compound & system & method & remark & result \\
\hline
H-terminated Si(100)-(2×1) (one H per dimer atom) & surface Si atom (bonded to 3 Si, and to Al of the adsorbate; 0.1 Å above the adsorbate-free surface's top heavy atom) beside the adsorbed product of the step Si-H* + AlEt3 → Si-AlEt2* + C2H6, coverage 0.85 per nm² & HSE06 ΔSCF on r2SCAN+rVV10 geometries & its lab check passed, but had no case like this; the product may have lower forms & Si 2p3/2 core-level binding energy (CLBE, from the surface's pre-adsorption vacuum level, aligned to one measured peak) 103.73 eV; Si 2p3/2 CLS relative to the substrate component -0.18 eV \\
α-cristobalite SiO2(101) with 4.9 Si-H per nm² & surface Si atom (bonded to H and 3 O; 0.5 Å below the surface's top heavy atom; one of 4 alike) & PBEsol ΔSCF on r2SCAN+rVV10 geometries & its lab check passed, but had no case like this & E_B(Si 2p3/2) (E_vac = 0, calibrated to one experimental line) 107.81 eV; Si 2p3/2 CLS relative to the substrate component -0.33 eV \\
bare CoSi2(111), ending in a Si-Co-Si trilayer & surface Si atom (bonded to 3 Co and 3 Si, and to Cl and Ta of the adsorbate; level with the adsorbate-free surface's top heavy atom; one of 2 alike) beside intact adsorbed TaCl5, coverage 0.91 per nm² & r2SCAN ΔSCF on r2SCAN+rVV10 geometries & its lab check passed, but had no case like this; at best metastable, as a reacted form is lower & silicon 2p3/2 electron binding energy below the Fermi level after calibration against a single experimental peak 99.61 eV; Si 2p3/2 CLS relative to the substrate component 0.23 eV; ΔBE_initial(Si 2p3/2) vs. substrate peak 0.25 eV; final-state contribution to the Si 2p3/2 core-level shift relative to the substrate peak -0.02 eV \\
bare Pnma-NiSi(010) (shortest cell edge along b) & surface Si atom (bonded to 4 Ni and Si, and to C of the adsorbate; 0.1 Å above the adsorbate-free surface's top heavy atom) beside intact adsorbed MgCp2, coverage 0.89 per nm² & r2SCAN ΔSCF on r2SCAN+rVV10 geometries & its lab check passed, but had no case like this; the thin slab distorts; the surface is metastable, as it has a lower form; partly dissociated, with a bond stretched by over 18%; at best metastable, as a reacted form is lower & silicon 2p3/2 electron binding energy below the Fermi level after calibration against a single experimental peak 99.59 eV; Si 2p3/2 CLS relative to the substrate component 0.03 eV; ΔBE_initial(Si 2p3/2) vs. substrate peak 0.08 eV; final-state contribution to the Si 2p3/2 core-level shift relative to the substrate peak -0.05 eV \\
pristine β-Si3N4(0001) & surface Si atom (bonded to 3 N, and to S of the adsorbate; 0.3 Å below the adsorbate-free surface's top heavy atom) beside intact adsorbed EtSH, coverage 0.67 per nm² & r2SCAN ΔSCF on r2SCAN+rVV10 geometries & its lab check passed, but had no case like this; the surface is metastable, as it has a lower form; at best metastable, as a reacted form is lower & Si 2p3/2 core-level binding energy (CLBE, from the surface's pre-adsorption vacuum level, aligned to one measured peak) 106.87 eV; Si 2p3/2 CLS relative to the substrate component 0.06 eV; ΔBE_initial(Si 2p3/2) vs. substrate peak 0.16 eV; final-state contribution to the Si 2p3/2 core-level shift relative to the substrate peak -0.10 eV \\